Simulation summary

HISS predicts that the scandium interstitial in silicon-I (spin magnetic moments of 0 and 1 μB in charge states +3 and +2, respectively) (remark: such values missed their lab check) has a vertical emission energy for radiative electron capture at charge state +3 of 1.12 eV, a vertical photoionization energy for electron emission from charge state +2 of 1.24 eV, a classical (Franck-Condon) emission energy for radiative hole capture at charge +2 of 0.18 eV and a Franck-Condon photoionization energy for hole release from charge +3 of 0.30 eV.
HISS gives a silver substitutional on titanium in rutile (titanium dioxide) (M_tot = 1 μ_B at q = 0, M_tot = 0 μ_B at q = -1, metastable state at q = 0) (remark: the spin is unsure; depends on the cell's size; such values missed their lab check) a vertical emission energy for radiative electron capture at charge state 0 of 2.14 eV and a vertical photoionization energy for electron emission from charge state -1 of 3.99 eV.
r2SCAN predicts that an iron substitutional on hafnium in monoclinic hafnium oxide (spin magnetic moments of 5 and 4 μB in charge states -1 and -2, respectively) (remark: such energies were too low in their lab check) has a vertical emission energy for radiative electron capture at charge state -1 of 0.65 eV and a vertical photoionization energy for electron emission from charge state -2 of 2.29 eV.
DD-r2SCAN gives a manganese substitutional on hafnium in ordered Hf0.5Zr0.5O2 (space group #7) (spin magnetic moments of 4 and 5 μB in charge states -1 and -2, respectively) (remark: the host also self-traps holes; such values missed their lab check) a classical (Franck-Condon) emission energy for radiative hole capture at charge -2 of 1.57 eV and a Franck-Condon photoionization energy for hole release from charge -1 of 4.54 eV.
DD-r2SCAN gives Mn on La's site in hexagonal La2O3 (space group P-3m1) (net spin 3 μB at charge +1 and 4 μB at charge 0, in a metastable form at charge +1) (remark: one charge is never the lowest (negative U); may be a broken-symmetry spin state; the host also self-traps holes; such values missed their lab check) a classical (Franck-Condon) emission energy for radiative hole capture at charge 0 of 0.14 eV and a Franck-Condon photoionization energy for hole release from charge +1 of 2.35 eV.
DD-r2SCAN gives a tungsten substitutional on tin in rutile tin dioxide (space group #136) (spin magnetic moments of 0 and 1 μB in charge states +2 and +1, respectively) (remark: such values missed their lab check) a vertical emission energy for radiative electron capture at charge state +2 of 0.60 eV, a vertical photoionization energy for electron emission from charge state +1 of 2.48 eV, a classical (Franck-Condon) emission energy for radiative hole capture at charge +1 of 1.51 eV and a Franck-Condon photoionization energy for hole release from charge +2 of 3.39 eV.
HISS predicts that the hydrogen interstitial in diamond (carbon) (spin magnetic moments of 0 and 1 μB in charge states +1 and 0, respectively) (remark: such values missed their lab check) has a vertical emission energy for radiative electron capture at charge state +1 of 2.96 eV, a vertical photoionization energy for electron emission from charge state 0 of 4.47 eV, a classical (Franck-Condon) emission energy for radiative hole capture at charge 0 of 1.55 eV and a Franck-Condon photoionization energy for hole release from charge +1 of 3.06 eV.
HISS predicts that a nitrogen interstitial in β-silicon nitride (space group #176) (M_tot = 1 μ_B at q = -2, M_tot = 0 μ_B at q = -3, metastable state at q = -3) (remark: one charge is never the lowest (negative U); such values missed their lab check) has a vertical emission energy for radiative electron capture at charge state -2 of 0.52 eV, a vertical photoionization energy for electron emission from charge state -3 of 3.43 eV, a classical (Franck-Condon) emission energy for radiative hole capture at charge -3 of 3.20 eV and a Franck-Condon photoionization energy for hole release from charge -2 of 6.11 eV.